Computed values

DFT (r2SCAN) gives a Zn atom (neighbours O at 1.86, 1.92, 2.06 and 2.08 Å; nearest metal Ga at 2.83 Å; 4.13 Å from the defect) at interstitial H (charge 0; as H on metal; nearest metals In at 2.0 Å, Ga at 2.1 Å, Ga at 2.7 Å, Ga at 2.7 Å and In at 2.8 Å) in a-InGaZnO<sub>4</sub> obtained at a quenching rate of 3 K ps⁻¹ (remark: a learned potential made the glass; the structure isn't a minimum in HSE06; this form is never the stable one in HSE06) a s contribution to the local spin moment in the PAW sphere of 0.000 electrons, a p-projected spin density integrated over the atomic PAW sphere of 0.003 electrons and a net spin of d character in the atom's projector augmented-wave sphere of 0.005 electrons.

DFT (PBEsol) gives Ca/Nb co-substituted Pca2₁ Hf<sub>0.5</sub>Zr<sub>0.5</sub>O<sub>2</sub> (Ca on 6.25% of cation sites, Nb on 12.5% of cation sites) (stress-free, one Hf<sub>13</sub>Zr<sub>13</sub>Nb<sub>4</sub>Ca<sub>2</sub>O<sub>64</sub> SQS, most favourable unconstrained ferroelectric reversal path identified in a cell of 32 f.u.) (remark: not checked against measurements) a ΔE<sub>sw</sub> (switching barrier) of 34.2 meV per formula unit.

r2SCAN + T-matrix and Boltzmann transport gives the point defect Cr<sub>i</sub> in silicon-I (defect charge +1, spin moment 5 μ<sub>B</sub>, concentration 1·10²⁰ cm⁻³, neglecting scattering by free electrons and holes) (remark: this method missed its lab check on dopants that give free carriers; leaves out scattering by the defect's spin or reorientation) a lattice thermal conductivity κ<sub>L</sub> at 300 K with the defect modeled as a massless force-constant perturbation of 138 W m⁻¹ K⁻¹.

RPBE predicts that Cu at the Σ13 (31-40) symmetric tilt grain boundary about [0001] in hcp Ru (1 solute atom per 0.83 nm²) (remark: only its sign in r2SCAN was checked against measurements; the host has moments that may be an artifact) has a ΔW<sub>sep</sub> per solute atom (Rice-Wang), solute at the most stable site of either fracture surface, negative for embrittlement of -0.86 eV.

r2SCAN+rVV10 on rev-vdW-DF2 geometries predicts that an ordered monolayer of the thiol C11H22S (R-SH → RS* + ½ H2, R = undec-10-enyl) on adsorbate-free Cu(111) surface (4.55 × 10¹⁴ molecules/cm², 1 per cell) (remark: not checked against measurements) has a bare-substrate work function of 4.94 eV.

r2SCAN+rVV10 gives the reaction O-SiMe3* + H2O → O-H* + SiMe3(OH) (inhibitor's displacement; following O-H* + SiMe3(NMe2) → O-SiMe3* + HNMe2; the grafted Si is bonded to one O of the surface) on hydroxylated α-cristobalite SiO<sub>2</sub>(101) with 4.9 single silanols per nm² (surface supercell of 1.63 nm²) a zero-point energy correction to the activation energy from the adsorbed state of -0.03 eV, a ZPE contribution to the saddle-point energy relative to the separated reactants of 0.08 eV, a ZPE correction to the adsorption energy of the unreacted adsorbed state of 0.12 eV and a ZPE correction to the reaction energy, separated reactants → separated products of 0.03 eV.

r2SCAN+rVV10 predicts that the reaction HF(g) → HF(surface, split or whole) on 4H-SiC(0001), with one H on each top Si atom, after adsorbing 6.1 HF per nm² (0.98 nm² cell) (remark: this method missed its lab check on metals; a rebuilt layer, which a real surface needn't reach; on the hexagonally stacked one of this polytype's two terraces) has a cumulative average reaction energy up to this coverage, starting from zero of -0.97 eV and an average ΔE of reaction over the coverage range from 4.1 per nm² to the present coverage of -0.79 eV.

scalar-relativistic r2SCAN gives a pair of neutral Li and Br atoms in vacuum (lowest state found, V(r)/(Z_1Z_2e²/4πε_0r)) (remark: not checked against measurements) a screening function χ at an internuclear separation of 1.4 Å of 0.00242, a screening function χ at an internuclear separation of 1.5 Å of 0.000114, a screening function χ at an internuclear separation of 1.6 Å of -0.00170 and a screening function χ at an internuclear separation of 1.8 Å of -0.00418.

r2SCAN+rVV10 predicts that layered hexagonal (held flat) GaN with Mg on 12.5% of the cation sites and compensating vacancies on 4.17% of the N sites (stress-free, one quasi-random Ga42Mg6N46 cell) has a Bader charge of Ga (average) of 1.69 e, a Bader charge of Mg (average) of 1.69 e and a Bader charge of N (average) of -1.76 e.

RPBE//rev-vdW-DF2 predicts that the surface step Al(CH<sub>3</sub>)<sub>3</sub>Cl* + ScCl<sub>2</sub>* → Al(CH<sub>3</sub>)<sub>2</sub>Cl* + Sc(CH<sub>3</sub>)Cl<sub>2</sub>* on the Al/Sc-terminated (111) face of Al<sub>3</sub>Sc (remark: this method puts whole depositions too far uphill; an adsorbate has partly split) has a reaction energy relative to isolated adsorbed species, without coadsorbate interactions of -0.54 eV.

ωB97M-V//ωB97X-D3(BJ) predicts that the gas-phase dissociation TiF4(thf) → TiF3(thf) + F (thf: tetrahydrofuran) (remark: not checked against measurements) has a bond cleavage energy at 0 K of 5.25 eV.

r2SCAN+rVV10 predicts that an individual Cl atom on a suspended, defect-free hexagonal bilayer SiO<sub>2</sub> membrane (remark: not checked against measurements; roughly relaxed, and needn't be a minimum or a saddle) has an energy relative to the free atom (held at the neck of the widest channel) of 0.31 eV.

PBEsol + Boltzmann transport with a constant mean free path gives Pd<sub>2</sub>PbBi in Cm (r2SCAN-relaxed structure, c < a < b) (remark: not checked against measurements) a three-axis average of the transverse orbital MR at a field-mean free path product of 100 T nm of 2.9 %, a three-axis average of the transverse orbital MR at a field-mean free path product of 1000 T nm of 55 %, an orbital Δρ<sub>∥</sub>/ρ<sub>0</sub> averaged over three axes at Bℓ = 100 T·nm of 1.4 % and an orbital Δρ<sub>∥</sub>/ρ<sub>0</sub> averaged over three axes at Bℓ = 1000 T·nm of 27 %.

ωB97M-V/SMD//B3LYP-D4 with no outer waters predicts that aqueous [Ru(NH3)4(OH)(H2O)]²⁺ (octahedral, doublet) has an energy of the highest occupied molecular orbital of -9.142 eV, a LUMO energy (may be a diffuse state) of -0.535 eV, a ΔE<sub>solv</sub> (continuum model) of -881.4 kJ/mol and a dipole moment about the center of mass of 8.86 D.

RPBE//rev-vdW-DF2 predicts that H loss from CNH<sub>2</sub>* to give CNH* and H* on the Si-terminated (210) facet of TiSi (axis convention b < c < a) has an activation energy from the adsorbed reactant of 1.15 eV.

PBEsol ΔSCF on HSE06 geometries gives an Al atom (bonded to 4 O at 1.72 to 1.83 Å; 1.9 Å from the defect's centre; 1.8 Å into the amorphous Al2O3 from the interface) at an O vacancy (charge +2; 0.1 Å into the amorphous In3GaZn2O8 from the interface) in a stack of amorphous Al2O3 on amorphous In3GaZn2O8 (remark: atoms' shifts narrowly missed their lab check; one small model of the interface; includes a wider rearrangement of the stack; atoms move off their sites; the frozen core made Al's shifts 12% off in test molecules) an Al 2p chemical shift relative to the same atom in the absence of the defect of 0.89 eV, a ΔE<sub>B</sub>^initial(Al 2p) vs. the same atom without the defect of 0.84 eV and a final-state contribution to the Al 2p core-level shift relative to the same atom without the defect of 0.05 eV.

ωB97M-V//ωB97X-D3(BJ) predicts that the Br-loss channel forming AlF<sub>2</sub>⁻ in DEA to gaseous AlF<sub>2</sub>Br (remark: not checked against measurements) has a thermochemical threshold at 0 K of 2.19 eV.

rev-vdW-DF2 gives the reaction Al(dmap)(CH3)* → Al(dmap)* + CH3* on Ni(111) (dmap: 1-dimethylamino-2-propoxide) an Al-C bond length in the transition state (breaking bond) of 2.44 angstrom, an abs(ν<sub>imag</sub>) at the TS, rigid slab of 80 cm⁻¹, a q<sub>Bader</sub>(ads) at the TS of 0.83 e and a zero-point energy contribution to the forward activation barrier of -0.04 eV.

rev-vdW-DF2 gives atomic B adlayer on Mo(111) (A = 1.2 nm²) (remark: lies above a mixture of thinner and denser layers in rev-vdW-DF2) a mean energy of formation per adsorbate from BH<sub>3</sub>(g) and H<sub>2</sub>(g) at 3.3 per nm² of -1.76 eV, a mean energy of formation per adsorbate from BH<sub>3</sub>(g) and H<sub>2</sub>(g) at 4.2 per nm² of -1.77 eV and a mean energy of formation per adsorbate from BH<sub>3</sub>(g) and H<sub>2</sub>(g) at 5.8 per nm² of -1.71 eV.

binary-encounter-Bethe (BEB) theory on Hartree-Fock orbitals with an ωB97M-V threshold gives gaseous Hf(OtBu)2 (name: bis(tert-butoxo)hafnium) (remark: not checked against measurements; Hartree-Fock's electronic state may differ from DFT's) a total electron-impact ionization cross section at 50 eV of 26.7 Å², a total electron-impact ionization cross section at 70 eV of 28.4 Å², a total electron-impact ionization cross section at 100 eV of 27.7 Å², a total electron-impact ionization cross section at 200 eV of 22.1 Å², a total electron-impact ionization cross section at 500 eV of 13.1 Å² and a total electron-impact ionization cross section at 1000 eV of 7.95 Å².

harmonic transition-state theory on r2SCAN+rVV10//rev-vdW-DF2 predicts that dissociation of adsorbed SiI<sub>3</sub>OCH(CH<sub>3</sub>)<sub>2</sub> into SiI<sub>2</sub>OCH(CH<sub>3</sub>)<sub>2</sub>* and I* on Si-terminated C54 TiSi<sub>2</sub>(111) (remark: the same calculation in rev-vdW-DF2 missed its lab check on barriers) has a log10(k<sub>f</sub>/s⁻¹) at 200 °C of 9.0, a log10(k<sub>f</sub>/s⁻¹) at 300 °C of 9.7, a log10(k<sub>f</sub>/s⁻¹) at 400 °C of 10.1, a log10 k<sub>b</sub> (s⁻¹ per site, unit coverages) at 300 °C of -0.8 and a log10 of the fraction of gas-phase collisions with the surface that lead to reaction at 300 °C of -2.0.

r2SCAN+rVV10 predicts that polar orthorhombic (Pca21) HfO2 with Si on 6.25% of the cation sites ((001) film at +1% biaxial strain, one quasi-random Hf30Si2O64 cell, uniform polarization reversal through the tetragonal structure) (remark: the polar phase is strongly distorted; the tetragonal structure is distorted) has a mean anion displacement relative to the cations of 0.398 angstrom and an effective anion charge averaged over the switching path of -1.88 e.

RPBE//rev-vdW-DF2 gives the elementary step Ta(CH<sub>3</sub>)<sub>2</sub>Cl<sub>2</sub>* + * → Ta(CH<sub>3</sub>)Cl<sub>2</sub>* + CH<sub>3</sub>* on Si-terminated TaSi<sub>2</sub>(10-12) (remark: this method puts whole depositions too far uphill; the surface itself rearranges) a reaction energy relative to isolated adsorbed species, without coadsorbate interactions of -1.30 eV.

transition-state theory on r2SCAN+rVV10 predicts that MoO2Cl2 adsorbed on a full inhibitor layer of 3-hexyne (bound by hexyne → C6H9* + ½ H2; 2.8 per nm²), less one molecule per cell, on clean (100) surface of TiN (supercell area of 1.78 nm²) (remark: not checked against measurements; its electronic state is in doubt; with estimated vibrations) has an Arrhenius parameter E<sub>a</sub> of molecular desorption at 400 °C of 4.20 eV, a base-10 logarithm of the Arrhenius A factor for non-dissociative desorption in s⁻¹ at 400 °C of 19.1, a log10 k<sub>des</sub> (k<sub>des</sub> in s⁻¹) for desorption of the intact molecule at 250 °C of -21.4, a log10 k<sub>des</sub> (k<sub>des</sub> in s⁻¹) for desorption of the intact molecule at 400 °C of -12.3 and a log10 k<sub>des</sub> (k<sub>des</sub> in s⁻¹) for desorption of the intact molecule at 550 °C of -6.6.